r2SCAN run on RuNi3 (Pm-3m), on the lattice of RuPd3 finished: average nearest-neighbor distance = 2.741 angstrom, average distance from the Ni site to its 12 nearest neighbors = 2.741 angstrom
PBEsol run on monoclinic Cs2CaCu2S4 (C2/m, No. 12) finished: heat of formation = -1.0 eV atom⁻¹
PET-OMAD-S (machine-learned potential) run on monoclinic Pb2Sn2AsSb3 (C2/m, No. 12) finished: heat of formation = 0.0 eV atom⁻¹
PBEsol run on SnPbSi4CGe5 (R3), +0.8% biaxial strain in the (0001) plane finished: density of electronic states g(E) within roughly 0.4 eV on either side of the Fermi level = 0.215 states/eV per atom, strain energy per atom = 1.077 meV/atom, mean in-plane stress (negative in compression) = 1.109 GPa
HISS+SOC run on ZrIr2Co (P4/mmm) finished: density of electronic states g(E) within roughly 0.2 eV on either side of the Fermi level = 0.436 states/eV per atom, ⟨v_F⟩ = 5.748 10⁵ m/s, Voigt–Reuss–Hill shear modulus = 133.4 GPa, Young's modulus E in the Hill approximation = 333.7 GPa, C11 = 338.0 GPa, C12 = 123.7 GPa
GFN1-xTB (tight binding) run on orthorhombic Ga5PAs4 (Imm2, No. 44), +3% equibiaxial strain in (001) finished: strain energy per atom = 10.71 meV/atom, mean in-plane stress (negative in compression) = 2.333 GPa
r2SCAN run on orthorhombic Ge5C (Fmmm, No. 69), in the unit cell of Si5C finished: density of electronic states g(E) within roughly 0.4 eV on either side of the Fermi level = 0.152 states/eV per atom
HSE06 run on trigonal BAl2N2As (P3m1, No. 156) (remark: doubtful: it includes the strain energy of another functional's geometry) finished: heat of formation = -0.9 eV atom⁻¹